Calculated properties

Within DFT-HSE06, Pb4SnSe3TeS (space group Pm, #6) (remark: doubtful: it includes the strain energy of another functional's geometry) is found to have an energy of mixing from Pb4SnSe3Te2 and Pb4SnSe3S2 in the R3m structure of 17.92 meV/atom.